Task: estimate the ωB97M-V without VV10//ωB97X-D3(BJ) result for gaseous PCl2(hmds) (name: (bis(trimethylsilyl)amino)dichlorophosphine) (remark: not checked against measurements).
Answer: mean static electronic polarisability 26.8 Å3

Task: estimate the ωB97M-V without VV10//ωB97X-D3(BJ) result for gaseous InCp3 (name: tris(cyclopentadienyl)indium) (remark: not checked against measurements).
Answer: mean static electronic polarisability 30.4 Å3

Task: estimate the ωB97M-V without VV10//ωB97X-D3(BJ) result for gaseous Co(CO)(NO)(PMe3) (name: carbonyl(nitrosyl)(trimethylphosphine)cobalt) (remark: not checked against measurements; spin-contaminated).
Answer: mean static electronic polarisability 19.0 Å3

Task: estimate the ωB97M-V without VV10//ωB97X-D3(BJ) result for gaseous Mg(OH)(Me-amd) (name: (N,N'-dimethylacetamidinato)(hydroxo)magnesium) (remark: not checked against measurements).
Answer: mean static electronic polarisability 13.5 Å3

Task: estimate the ωB97M-V without VV10//ωB97X-D3(BJ) result for gaseous CoCp(CO)(CNMe) (name: carbonyl(cyclopentadienyl)(methyl isocyanide)cobalt) (remark: not checked against measurements).
Answer: mean static electronic polarisability 19.6 Å3

Task: estimate the ωB97M-V without VV10//ωB97X-D3(BJ) result for gaseous Co(acac)(C2H4) (name: (acetylacetonato)(ethylene)cobalt) (remark: not checked against measurements).
Answer: mean static electronic polarisability 18.7 Å3

Q: What does ωB97M-V without VV10//ωB97X-D3(BJ) give for gaseous VCl3(OSiMe3) (name: trichloro(trimethylsiloxo)vanadium) (remark: not checked against measurements)?
A: The mean static electronic polarisability is 21.6 Å3.